Computed values

Calculations on Al2NP [R-3m] with DFT (PBEsol) yield an elastic constant C13 of 104.7 GPa, an elastic constant C33 of 319.4 GPa, an elastic constant C44 of 77.54 GPa, a Poisson's ratio (Hill average) of 0.336, a longitudinal speed of sound in a polycrystal of 8.033 km/s and a transverse speed of sound in a polycrystal of 3.989 km/s.
With optB88-vdW, we obtain for β-Li3Sb (remark: doubtful: it includes the strain energy of another functional's geometry) an energy of formation of -0.7 eV per atom.